{"formula": "Mo6CoPt", "sg": "Pm-3", "xc": "GGA-PBEsol", "electronic DOS in a window of about ±0.2 eV centered on the Fermi energy [states/eV per atom]": 1.145, "spin polarization near EF [%]": -21.16}